SrMgZn (P4/nmm), (001) surface, 8.0 Å film
functional: r2SCAN+rVV10+SOC
remark: doubtful
DOS within ~0.2 eV of E$_{F}$: 0.801 states/eV per atom

(110) tetragonal MgSc$_{3}$In$_{2}$ surface (P4/mmm), 7.5 Å slab
functional: HSE06 hybrid DFT
DOS within ~0.2 eV of E$_{F}$: 0.832 states/eV per atom

(111) L12 AgCu$_{3}$ surface (Pm$\bar{3}$m), 8.6 Å slab
functional: WC
DOS within ~0.2 eV of E$_{F}$: 0.269 states/eV per atom

(100) tetragonal Sc$_{5}$In$_{2}$Al surface (I4/mmm), 8.9 Å slab
functional: HSE06 hybrid DFT
DOS within ~0.2 eV of E$_{F}$: 0.844 states/eV per atom

PdGaO2 (R-3m), (11-20) surface, 8.8 Å film
functional: r2SCAN meta-GGA
DOS within ~0.2 eV of E$_{F}$: 0.263 states/eV per atom

(100) tetragonal Mg$_{4}$RhCu surface (I422), 12.6 Å slab
functional: rMS-RPBEl
DOS within ~0.2 eV of E$_{F}$: 0.437 states/eV per atom

(111) bcc Sr surface, 8.1 Å slab
functional: WC
DOS within ~0.2 eV of E$_{F}$: 0.928 states/eV per atom

(110) tetragonal CaSc$_{4}$Ga$_{5}$ surface (P4/mmm), 4.8 Å slab
functional: HSE06 hybrid DFT
DOS within ~0.2 eV of E$_{F}$: 0.413 states/eV per atom

orthorhombic DyNiIn$_{2}$ (Cmcm)
functional: DFT (PBEsol)
DOS within ~0.2 eV of E$_{F}$: 2.222 states/eV per atom
spin polarization P close to the Fermi level: -76.24 %
highest spin moment of any atom: 4.663 Bohr magnetons

(100) tetragonal ScCoBN surface (P4/nmm), 6.6 Å slab
functional: DFT (PBEsol)
DOS within ~0.2 eV of E$_{F}$: 0.572 states/eV per atom

(110) tetragonal HfZrCSi surface (P4/mmm), 7.5 Å slab
functional: DFT (PBEsol)
DOS within ~0.2 eV of E$_{F}$: 0.272 states/eV per atom

La$_{5}$CS$_{4}$, (110) surface slab, slab thickness ca. 13 Å, Miller indices {210} referred to the underlying cubic lattice
functional: DFT (PBEsol)
DOS within ~0.2 eV of E$_{F}$: 0.435 states/eV per atom